{"formula": "MnH2I2", "sg": "C2/m", "xc": "r2SCAN+U+rVV10", "magnetisation μ_0M [T]": 0.44}
{"formula": "PaAg4F10", "sg": "I4/m", "xc": "DFT-r2SCAN", "magnetisation μ_0M [T]": 0.053, "spin polarisation at the Fermi level [%]": -100}
{"formula": "FeNi", "sg": "Pmmn", "xc": "DFT-r2SCAN", "magnetisation μ_0M [T]": 1.83, "spin polarisation at the Fermi level [%]": -61, "lab value": "FeNi (Fm-3m): saturation magnetisation 1.6 T (300 K, saturation flux density, quasi-static)"}
{"formula": "AuPt4Pd", "sg": "P4/mmm", "xc": "DFT-r2SCAN", "magnetisation μ_0M [T]": 0.14, "spin polarisation at the Fermi level [%]": -13}
{"formula": "CrAlSi", "sg": "Fdd2", "xc": "DFT-r2SCAN", "magnetisation μ_0M [T]": 0.31, "spin polarisation at the Fermi level [%]": -100}
{"formula": "C24H32CuN8O4S2", "sg": "P-1", "xc": "r2SCAN+rVV10", "magnetisation μ_0M [T]": 0.018}
{"formula": "Be2CuSrF8", "sg": "C2/m", "xc": "DFT-r2SCAN", "magnetisation μ_0M [T]": 0.078}
{"formula": "AlAgNi6", "sg": "P4/mmm", "xc": "DFT-r2SCAN", "magnetisation μ_0M [T]": 0.36, "spin polarisation at the Fermi level [%]": -52}
{"formula": "Rh12Mn3Cr", "sg": "P4/mmm", "xc": "DFT-r2SCAN", "magnetisation μ_0M [T]": 0.12, "spin polarisation at the Fermi level [%]": -5}
{"formula": "Mn6V5Si", "sg": "Cmmm", "xc": "DFT-r2SCAN", "magnetisation μ_0M [T]": 0.37, "spin polarisation at the Fermi level [%]": 78}
{"formula": "MnVZr", "sg": "Imma", "xc": "DFT-r2SCAN", "magnetisation μ_0M [T]": 0.067, "spin polarisation at the Fermi level [%]": 21}
{"formula": "K3AmF8", "sg": "I4/mmm", "xc": "DFT-r2SCAN", "magnetisation μ_0M [T]": 0.23}